{"compound": "amorphous phase of In-Ga-Zn-O with 1:1:2 cation stoichiometry", "system": "18 In atoms, defect-free, quenched sample 8", "method": "r2SCAN meta-GGA", "remark": "not checked against measurements; a learned potential made the glass", "site-to-site standard deviation of the initial-state indium 1s core-level shift [eV]": 0.27, "most negative In 1s core-level binding-energy shift from the average (initial-state approximation) [eV]": -0.57, "initial-state E_B,max − ⟨E_B⟩ for the In 1s level of these atoms [eV]": 0.45}
{"compound": "amorphous gallium zinc oxide with an atomic Ga:Zn ratio of 2:1", "system": "Zn atom (bonded to 4 O; 4.00 Å from the defect) at interstitial H (charge -1; as a hydroxyl; nearest metals Ga at 2.5 Å, Ga at 2.7 Å, Ga at 3.1 Å, Ga at 3.3 Å and Ga at 3.3 Å)", "method": "HSE06 on r2SCAN geometries", "remark": "such values missed their lab check; a learned potential made the glass; metals trap two of the electrons; includes a lasting rearrangement of the glass", "QCC C_Q for Zn-67 [MHz]": -18.0}